## IrCp(CO) adsorbed on Ir(100)
rev-vdW-DF2 results
remark: an adsorbate's ring lies on the surface, and has nearly left its metal
shortest bond from adsorbate Ir to surface Ir: 2.52 Å
shortest bond from adsorbate C to surface Ir: 2.13 Å
longest C-C bond length within the adsorbate: 1.51 Å
longest Ir-C bond length within the adsorbate: 2.08 Å
C-O bond length within the adsorbate: 1.16 Å